DFT results

crystal & case & functional & remark & highest occupied level relative to vacuum on the atom side [eV] & lowest unoccupied molecular orbital (LUMO) energy with respect to the vacuum on the atom's side of the sheet [eV] \\
\hline
isolated Al atom on defective free-standing ML 1T-HfSe₂ (one V_Se, upper Se sublayer) & as adsorbed, incident from above, supercell with 47 atoms in the sheet & HSE06+rVV10 on r2SCAN+rVV10 geometries & - & -4.98 & -4.71 \\
one Na atom on free-standing monolayer 1T-PtSe2 with two Se vacancies, one in each face and as close as they can be & where it lands, in a periodic sheet of 46 atoms & HSE06+rVV10 on r2SCAN+rVV10 geometries & - & -5.09 & -4.13 \\
individual Ni atom on a substrate-free, vacancy-free h-BN single layer & initial adsorption site, periodic layer of 72 atoms per supercell & r2SCAN+rVV10 & - & -3.99 & -2.57 \\
single Cd atom on freestanding 1H-WS₂ monolayer with one S vacancy in the top S layer & as adsorbed, incident from above, supercell with 80 atoms in the sheet & HSE06+rVV10 on r2SCAN+rVV10 geometries & - & -5.32 & -4.39 \\
single Ag atom on free-standing monolayer 1H-WS₂ with a single W vacancy & initial adsorption site, periodic layer of 80 atoms per supercell & HSE06+rVV10 on r2SCAN+rVV10 geometries & - & -5.63 & -4.84 \\
single Ta atom on suspended single-layer GaSe with one V_Se in the top face & as adsorbed, incident from above, supercell with 63 atoms in the sheet & HSE06+rVV10 on r2SCAN+rVV10 geometries & - & -5.62 & -3.81 \\
one Ca atom on a free-standing 1H-WSe₂ monolayer with a top-bottom Se vacancy pair at the closest possible separation & initial adsorption site, periodic layer of 79 atoms per supercell & HSE06+rVV10 on r2SCAN+rVV10 geometries & - & -4.45 & -3.21 \\
one Ta atom on free-standing monolayer GaS with one S vacancy in the upper face & where it lands from above, in a periodic sheet of 63 atoms & r2SCAN+rVV10 & - & -5.43 & -4.07 \\
one Na atom on free-standing monolayer 1T-HfS2 with one S vacancy in the upper face & where it lands from above, in a periodic sheet of 47 atoms & HSE06+rVV10 on r2SCAN+rVV10 geometries & the spin state depends on the k-mesh & -4.57 & -4.30 \\
one W atom on free-standing monolayer 1H-WSe2 with a vacancy of one W and three of its Se neighbours (cut from the upper face) & as adsorbed, incident from above, supercell with 77 atoms in the sheet & r2SCAN+rVV10 & - & -5.12 & -4.56 \\
single Ti atom on free-standing monolayer 1H-WSe₂ with a single W vacancy & as adsorbed, incident from above, supercell with 80 atoms in the sheet & HSE06+rVV10 on r2SCAN+rVV10 geometries & - & -5.51 & -4.92 \\
single Bi atom on freestanding 1H-WS₂ monolayer with one S vacancy in the top S layer & as adsorbed, incident from above, supercell with 80 atoms in the sheet & HSE06+rVV10 on r2SCAN+rVV10 geometries & - & -5.81 & -5.15 \\
single Ru adatom on a free-standing pristine 1H-MoTe₂ monolayer & initial adsorption site, periodic layer of 63 atoms per supercell & r2SCAN+rVV10 & - & -4.80 & -3.99 \\
one Rh atom on free-standing monolayer 1T-PtS2 with two S vacancies, one in each face and as close as they can be & where it lands, in a periodic sheet of 46 atoms & r2SCAN+rVV10 & - & -6.00 & -5.23 \\
one Fe atom on suspended single-layer 1H-MoS₂ with a pair of neighbouring V_S in the upper face & as adsorbed, incident from above, supercell with 79 atoms in the sheet & HSE06+rVV10 on r2SCAN+rVV10 geometries & - & -5.55 & -4.63 \\
individual Mg atom on a substrate-free, vacancy-free h-BN single layer & initial adsorption site, periodic layer of 72 atoms per supercell & HSE06+rVV10 on r2SCAN+rVV10 geometries & - & -4.98 & -1.26 \\
one Ru atom on free-standing monolayer 1H-WSe2 with a vacancy of one W and three of its Se neighbours (cut from the upper face) & where it lands from above, in a periodic sheet of 77 atoms & HSE06+rVV10 on r2SCAN+rVV10 geometries & - & -5.46 & -4.61 \\
one Pt atom on suspended single-layer 1H-WSe₂ with a pair of neighbouring V_Se in the upper face & as adsorbed, incident from above, supercell with 79 atoms in the sheet & r2SCAN+rVV10 & - & -5.23 & -4.10 \\
individual Pb atom on a substrate-free, vacancy-free h-BN single layer & initial adsorption site, periodic layer of 72 atoms per supercell & r2SCAN+rVV10 & - & -3.91 & -2.51 \\
single Sr adatom on free-standing monolayer h-BN containing a B monovacancy with its 3 edge atoms substituted by O & initial adsorption site, periodic layer of 71 atoms per supercell & HSE06+rVV10 on r2SCAN+rVV10 geometries & - & -3.10 & -1.81 \\
one Pb atom on free-standing pristine monolayer 1T-SnS2 & where it lands, in a periodic sheet of 48 atoms & HSE06+rVV10 on r2SCAN+rVV10 geometries & the spin state depends on the k-mesh & -4.97 & -4.28 \\
single Mn atom on free-standing monolayer 1H-MoSe₂ with a single Mo vacancy & initial adsorption site, periodic layer of 80 atoms per supercell & r2SCAN+rVV10 & - & -5.00 & -4.63 \\
single Sb atom on freestanding 1H-MoS₂ monolayer with one S vacancy in the top S layer & as adsorbed, incident from above, supercell with 80 atoms in the sheet & r2SCAN+rVV10 & - & -5.95 & -5.64 \\
free-standing h-BN monolayer with one B vacancy and one Ta adatom, at 6% biaxial tensile strain & initial adsorption site, periodic layer of 71 atoms per supercell & HSE06+rVV10 on r2SCAN+rVV10 geometries & - & -3.89 & -1.84 \\